DFT results

mBEEF predicts that a Cd atom occupying an Au lattice site (Cd<sub>Au</sub>) in Au<sub>3</sub>NbTe<sub>4</sub> [P-43m] (1 in every 12 substituted) has a substitution energy E<sub>sub</sub> of 0.94 eV.
r2SCAN predicts that a Sn atom occupying a Mn lattice site (Sn<sub>Mn</sub>) (next to 3 F and 3 S) in LiMn<sub>3</sub>S<sub>4</sub>F<sub>2</sub> [P-3m1] (1 in every 9 substituted) (remark: doubtful: it includes the strain energy of another functional's geometry) has a substitution energy E<sub>sub</sub> of 1.50 eV.
r2SCAN+SOC gives W substituting for Sc in Sc3RuAl3Sn2 [P-62m] (1 in 9) (remark: doubtful: it includes the strain energy of another functional's geometry) a substitution energy E<sub>sub</sub> of 3.56 eV.
HSE06 predicts that an Al atom occupying an In lattice site (Al<sub>In</sub>) (site 1 of 3) in Pt<sub>3</sub>In<sub>2</sub> [P6<sub>3</sub>/mmc] (1 in every 16 substituted) has a substitution energy E<sub>sub</sub> of -0.84 eV.
r2SCAN predicts that a C atom occupying an O lattice site (C<sub>O</sub>) (site 3 of 4) in LaBCO [P4mm] (1 in every 28 substituted) has a substitution energy E<sub>sub</sub> of 6.87 eV.
PET-MAD-S 1.6 (machine-learned potential) predicts that a Rb atom occupying a K lattice site in B1 Be2 F2 K1 O3 [R32] (substituted fraction x = 1/4) has a substitution energy E<sub>sub</sub> of 0.01 eV.
LDA gives a Ti atom occupying a Hf lattice site (Ti<sub>Hf</sub>) in HfTaV<sub>2</sub>Ge<sub>2</sub> [P4mm] (1 in every 4 substituted) (remark: doubtful: it includes the strain energy of another functional's geometry) a substitution energy E<sub>sub</sub> of 0.15 eV.
SevenNet-l3i5 (machine-learned potential) predicts that a Sn atom occupying a Bi lattice site (Sn<sub>Bi</sub>) (site 2 of 2) in barium bismuth oxide [R3] (1 in every 8 substituted) has a substitution energy E<sub>sub</sub> of -1.62 eV.
r2SCAN predicts that an Al atom occupying a B lattice site (Al<sub>B</sub>) in SrInB<sub>2</sub>O<sub>6</sub> [R-3] (1 in every 8 substituted) has a substitution energy E<sub>sub</sub> of -0.21 eV.
HSE06 predicts that a Tl atom occupying a Ga lattice site (Tl<sub>Ga</sub>) in Ba<sub>5</sub>Ga<sub>2</sub>Al<sub>3</sub>Sn [P-6m2] (1 in every 6 substituted) has a substitution energy E<sub>sub</sub> of 0.23 eV.
SevenNet-0 (machine-learned potential) predicts that a Sb atom occupying a Ta lattice site (Sb<sub>Ta</sub>) in Ta<sub>2</sub>Pt<sub>3</sub>S<sub>2</sub>Se<sub>8</sub> [P-1] (1 in every 4 substituted) (remark: doubtful: it includes the strain energy of another functional's geometry) has a substitution energy E<sub>sub</sub> of 1.40 eV.
r2SCAN+SOC predicts that Zr substituting for La in La3Se4 [I-43d] (1 in 12) has a substitution energy E<sub>sub</sub> of 2.35 eV.
SevenNet-0 (machine-learned potential) gives a Pd atom occupying an Ag lattice site (Pd<sub>Ag</sub>) (next to 5 Ag, 4 Sc and 1 Ti) in ScTiAg<sub>4</sub> [P4/mmm] (1 in every 16 substituted) a substitution energy E<sub>sub</sub> of -1.13 eV.
r2SCAN gives a Pd atom occupying an Ag lattice site (Pd<sub>Ag</sub>) (14-fold site) in SrAg<sub>6</sub>Sn<sub>2</sub> [P4/mmm] (1 in every 24 substituted) a substitution energy E<sub>sub</sub> of -0.43 eV.
PBEsol gives a Pd atom occupying a Pt lattice site (Pd<sub>Pt</sub>) in Ba<sub>6</sub>PtAs<sub>2</sub> [P-1] (1 in every 4 substituted) a substitution energy E<sub>sub</sub> of 0.64 eV.
r2SCAN predicts that a Ni atom occupying a Fe lattice site (Ni<sub>Fe</sub>) in HfCrFeAl [F-43m] (1 in every 8 substituted) (remark: doubtful) has a substitution energy E<sub>sub</sub> of -0.30 eV.